DFT results

adlayer of chd on Ru/Si-terminated CsCl-type RuSi(110), 0.97 nm² cell, chd: 1,3-cyclohexadiene / rev-vdW-DF2 / Φ at 1.0 adsorbates per nm²: 4.19 eV / average Bader charge per adsorbate at a coverage of 1.0 nm⁻²: -0.20 e / Φ at 2.1 adsorbates per nm²: 3.69 eV / average Bader charge per adsorbate at a coverage of 2.1 nm⁻²: -0.28 e / Φ at 3.1 adsorbates per nm²: 3.64 eV / average Bader charge per adsorbate at a coverage of 3.1 nm⁻²: -0.62 e
Nb lattice-matched in-plane to an Os(0001) substrate, 3 monolayers / r2SCAN+rVV10 / workfunction: 5.20 eV / shortest interfacial bond length to substrate Os: 2.86 Å / Bader atomic charge averaged over the first layer: 0.37 e / magnitude of the Hirshfeld spin moment per top-layer atom: 0.00 μ_B / top-layer d-band center, εd − EF: 0.86 eV
Au [Fm-3m], free-standing 4.05 nm thick (111) film, 17 atomic layers / RPBE on rescaled r2SCAN geometries (remark: this method missed its lab check on elements' work functions) / WF: 4.97 eV
Al₃Sc [Pm3̄m, cubic], free-standing 0.71 nm thick (111) film, thickness: 3 atomic layers, adsorbate: N (ordered, top side only), coverage: 3.5 atoms/nm² / RPBE on rescaled r2SCAN geometries (remark: this method missed its lab check on elements' work functions) / average work function of the top and bottom surfaces: 4.33 eV
Al [Fm3̄m, cubic], free-standing 2.96 nm thick (110) film, 21 monolayers / PBEsol on rescaled r2SCAN geometries (remark: this method missed its lab check on elements' work functions) / WF: 4.09 eV
Pt [Fm3̄m, cubic], free-standing 1.81 nm thick (111) film, 8 monolayers / RPBE on rescaled PBEsol geometries (remark: this method missed its lab check on elements' work functions) / WF: 5.61 eV
copper (111) substrate carrying an adsorbed layer of atomic boron, periodic surface cell of 0.9 square nanometres / rev-vdW-DF2 (remark: lies above a mixture of thinner and denser layers in rev-vdW-DF2) / Φ at 4.4 adsorbates per nm²: 5.16 eV / average Bader charge per adsorbate at a coverage of 4.4 nm⁻²: -0.16 e / Φ at 6.7 adsorbates per nm²: 5.49 eV / average Bader charge per adsorbate at a coverage of 6.7 nm⁻²: -0.07 e / Φ at 8.9 adsorbates per nm²: 5.40 eV / average Bader charge per adsorbate at a coverage of 8.9 nm⁻²: -0.09 e
Nb lattice-matched in-plane to an V(100) substrate, 1-monolayer film / r2SCAN+rVV10 (remark: the slab's magnetism may be an artefact) / workfunction: 4.33 eV / shortest interfacial bond length to substrate V: 2.58 Å / Bader atomic charge averaged over the first layer: -0.22 e / magnitude of the Hirshfeld spin moment per top-layer atom: 0.01 μ_B / top-layer d-band center, εd − EF: 0.68 eV